First-principles data

Formula & Symmetry & System & observed & Theory & Remark & Result \\
\hline
MoS$_{2}$ & - & ultrathin sheet & - & LDA & - & calculated band gap 1.81 eV \\
Co$_{2}$Ni$_{2}$Cu & - & thin (001)-oriented layer, about 12 Å thick (on the ordered crystal's own axes), with Ru for the outermost Co & - & PBEsol & - & nearest-neighbor distance averaged over all atoms 2.440 Å; distance between the outermost atomic planes 11.32 Å; distance from a substituted site to the nearest host atom in the film 2.448 Å \\
ThCr2Si2-type BaZn$_{2}$P$_{2}$(101) slab & - & 3.8 Å film & - & PET-MAD-S 1.6 (machine-learned potential) & - & E$_{surf}$ 0.68 J m-2 \\
W2Mo & Cmmm & (100) surface, 9.0 Å film & - & r2SCAN & - & electron work function 4.81 eV \\
Nb$_{2}$Cr$_{2}$CN & #99 & - & - & PBEsol & - & density of states N(E) averaged over approximately E$_{F}$ ± 0.2 eV 0.430 states/eV per atom; Voigt–Reuss–Hill shear modulus 170.1 GPa; modulus of elasticity (Hill average) 428.9 GPa; elastic modulus C$_{11}$ 541.5 GPa; elastic modulus C$_{12}$ 228.3 GPa; elastic modulus C$_{13}$ 157.9 GPa \\
La$_{2}$BiO$_{2}$ & #139 & neutral H interstitial defect (H$_\text{i}$), 25-atom cell & - & SCAN & - & density of states N(E) averaged over approximately E$_{F}$ ± 0.4 eV 0.122 states/eV per atom \\
HfZrCN & R3m & neutral C interstitial, 28-atom cell & - & PBE & - & density of states N(E) averaged over approximately E$_{F}$ ± 0.4 eV 0.238 states/eV per atom \\
KI & - & thin (001)-oriented layer, about 10 Å thick, with Rb for the outermost K & - & HSE06 & - & E$_{vac}$ − E$_{CBM}$ 1.21 eV \\
W2Mo2SeTe7 & Pm & Sb substituting for Te (site 5 of 7), 1 in 14 & - & optB88-vdW & - & density of states N(E) averaged over approximately E$_{F}$ ± 0.4 eV 0.332 states/eV per atom \\
TiVCo$_{2}$Si$_{2}$ & #31 & - & - & MACE-MPA-0 (machine-learned potential) & - & bulk elastic modulus 192 GPa \\
C54 TiSi2 & Fddd & (001) surface, 8.4 Å film & - & PBEsol & - & density of states N(E) averaged over approximately E$_{F}$ ± 0.2 eV 0.704 states/eV per atom \\
Sn2CdSeTe2 & P21/m & (010) surface, 4.4 Å film & - & PBE & - & ionization potential (IP) 4.98 eV \\
CoNiGe$_{2}$(010) slab & #31 & 21.3 Å film & - & LDA & doubtful: it includes the strain energy of another functional's geometry & E$_{surf}$ 2.65 J m-2 \\
W$_{2}$AlSi$_{3}$ & #99 & - & - & PBE & - & density of states N(E) averaged over approximately E$_{F}$ ± 0.2 eV 0.347 states/eV per atom \\
TaNbAsP & Imm2 & neutral P vacancy, 36-atom cell & - & r2SCAN+rVV10 & - & density of states N(E) averaged over approximately E$_{F}$ ± 0.4 eV 0.280 states/eV per atom \\
HfZrN$_{2}$(11$\bar{2}$0) slab & #187 & 6.3 Å film & - & PBEsol & - & nearest-neighbor distance averaged over all atoms 2.125 Å; vertical distance between the film's topmost and bottommost nuclei 4.702 Å; closest atom–atom distance 2.061 Å \\
CaMgS$_{2}$ & #166 & - & - & PBEsol & - & a-axis lattice constant 3.828 Å; cell parameter along the c axis 18.71 Å \\
As$_{2}$S$_{3}$ & - & ultrathin sheet & - & HSE06@PBE & - & ionization potential (IP) 6.29 eV \\
LiTiO2 & - & (001) film, about 8 Å thick, with Fe for the outermost Ti & - & PBEsol & - & net spin moment 0.46 μB/atom \\
MgCdSSe(11$\bar{2}$0) slab & #156 & 6.3 Å film & - & PBEsol & - & E$_{vac}$ − E$_{CBM}$ 3.74 eV \\
rutile VO$_{2}$(001) slab & #136 & 7.0 Å film & VO2 (P21/c): work function 4.81 eV & PBEsol & - & electron work function 4.71 eV \\
GaAlAsBi & #160 & - & - & LDA & - & a-axis lattice constant 4.206 Å; cell parameter along the c axis 20.71 Å; mass density 5.974 g/cc; nearest-neighbor distance averaged over all atoms 2.514 Å; closest atom–atom distance 2.440 Å \\
Hf$_{3}$ZrSe$_{6}$S$_{2}$ & - & ultrathin sheet & - & PBE & - & E$_{vac}$ − E$_{CBM}$ 5.11 eV \\
Ge$_{6}$SiC(11$\bar{2}$0) slab & #156 & 9.6 Å film & - & r2SCAN & - & ionization potential (IP) 4.59 eV \\